Calculated properties

We ran PW91 on ordered Sc<sub>0.5</sub>In<sub>0.5</sub>N (P4/mmm) and found that its electron effective mass m* is 0.12 mₑ. When MoAg (Cmmm) (+2.4% uniaxial strain along [100], other dimensions held) is calculated with DFT (PBEsol), the lowest zone-center optical phonon frequency (negative if imaginary) is 88.14 cm^-1. We ran MACE-MPA-0 (machine-learned potential) on Ti<sub>2</sub>CoCu (P4/mmm) and found that its incompressibility is 132 GPa. When TiSn<sub>3</sub>O<sub>6</sub> (P4/mmm) (on the lattice of TiPb3O6) is calculated with DFT (PBEsol), the average nearest-neighbour interatomic distance is 2.166 angstrom and the mean radius of the first coordination shell around the tin site is 2.725 angstrom. When TiVW2 (P2/m) is calculated with DFT (PBE), the volume is 15.5 A^3/atom. We ran DFT-LDA on ZrTe2 (P-3m1) and found that its DOS near E<sub>F</sub> (about ±0.2 eV) is 0.345 states/eV per atom and its avg. Fermi velocity v<sub>F</sub> is 5.353 10⁵ m/s. We ran DFT (r2SCAN) on Zr2CN (C2/m) and found that its formation energy per atom is -1.59 eV/atom. We ran r2SCAN+rVV10 on Fe<sub>3</sub>Co<sub>4</sub> (R-3m) (+2.4% uniaxial strain along [11-20]) and found that its DOS near E<sub>F</sub> (about ±0.2 eV) is 1.506 states/eV per atom. We ran DFT (PBEsol) on K2Hg2BiSb (P-6m2) and found that its formation energy per atom is -0.33 eV/atom. We ran DFT (PBE) on La<sub>2</sub>CoFeO<sub>6</sub> (Fm-3m) and found that its formation energy per atom is -2.28 eV/atom. When BaSrZr2O6 (Amm2) (+3.6% biaxial strain in the (001) plane, other dimensions held) is calculated with DFT (PBEsol) (remark: doubtful), the hole effective mass m<sub>h</sub>* harmonically averaged over directions is 1.530 mₑ and the strain-induced change in total energy is 39.34 meV/atom. We ran r2SCAN+D3(BJ) on AsI<sub>3</sub> (R-3) and found that its electron effective mass m* is 0.69 mₑ. We ran DFT (PBEsol) on K6NbSbSe8 (R3) and found that its volume is 31.4 A^3/atom. We ran PBE+D3(BJ) on NbWS<sub>3</sub>Te (P3m1) (-2% biaxial strain in the (0001) plane) (remark: doubtful) and found that its strain-induced change in total energy is 7.079 meV/atom. We ran DFT (PBEsol) on zinc-blende ZnS (F-43m) (+1.5% biaxial strain in the (110) plane, other dimensions held) and found that its average nearest-neighbour interatomic distance is 2.340 angstrom, its smallest first-neighbour distance of sulfur is 2.340 angstrom and its longest S–neighbour distance in the first coordination sphere is 2.347 angstrom. When InYAl<sub>4</sub>N<sub>6</sub> (P3m1) is calculated with LAK, the electron effective mass m* is 0.32 mₑ.